First-principles data

* RhPt8 in I4/mmm: r2SCAN meta-GGA saturation magnetic polarisation Js 0.42 T, Fermi-level spin polarization -26 %
* AcAl2CrO6 in C2/c: r2SCAN+U saturation magnetic polarisation Js 0.29 T
* tetragonal VCoNiGa in I-4m2, #119: r2SCAN meta-GGA saturation magnetic polarisation Js 0.72 T, Fermi-level spin polarization 86 %
* rhombohedral Fe3CrSn2(PO4)6 in R3, #146: r2SCAN+U saturation magnetic polarisation Js 0.051 T
* rhombohedral Fe4CoGe2 in R-3m, #166: r2SCAN meta-GGA saturation magnetic polarisation Js 1.52 T, Fermi-level spin polarization -32 %
* monoclinic NaSr2PuO6 in P21/c, #14: r2SCAN+U saturation magnetic polarisation Js 0.079 T
* cubic SrLa3Mn4O12 in Im-3m, #229: r2SCAN+U saturation magnetic polarisation Js 0.75 T, Fermi-level spin polarization 100 %; vs measured: La0.75Sr0.25MnO3 (alloy): saturation moment per atom 0.78 μB (single crystal, 4.2 K)
* monoclinic Mn2PtAu4 in C2/m, #12: r2SCAN meta-GGA saturation magnetic polarisation Js 0.89 T, Fermi-level spin polarization -6 %
* trigonal Nb3Fe8Ga in P3m1, #156: r2SCAN meta-GGA saturation magnetic polarisation Js 1.18 T, Fermi-level spin polarization 23 %
* cubic Zr2FeIr in Fm-3m, #225: r2SCAN meta-GGA saturation magnetic polarisation Js 0.19 T, Fermi-level spin polarization 72 %
* MnPt12Cu3 in P4/mmm: r2SCAN meta-GGA saturation magnetic polarisation Js 0.24 T, Fermi-level spin polarization 3 %
* monoclinic CrNbMoO6 in C2/c, #15: r2SCAN+U saturation magnetic polarisation Js 0.59 T